Crystal & Theory & Remark & Result \\
\hline
gas-phase protolysis Si(CH3)3(N(CH3)2) + N2H4 → Si(CH3)3(NHNH2) + HN(CH3)2 & PBE0-D3(BJ)//ωB97X-D3(BJ) & the same calculation in ωB97M-V missed its lab check on activation energies & activation enthalpy at 298 K relative to the separated reactants on the singlet surface 115.5 kJ mol⁻¹ \\
gas-phase reaction Si(nBu)(NMe2)3 → Si(NMe2)3 + nBu & a collision-limit estimate on r2SCAN-D4//PBE0-D3(BJ) & not checked against measurements & log10 of the upper limit to the high-pressure-limit rate constant (s⁻¹) at 200 °C -15.4; log10 of the upper limit to the high-pressure-limit rate constant (s⁻¹) at 300 °C -8.9; log10 of the upper limit to the high-pressure-limit rate constant (s⁻¹) at 400 °C -4.4 \\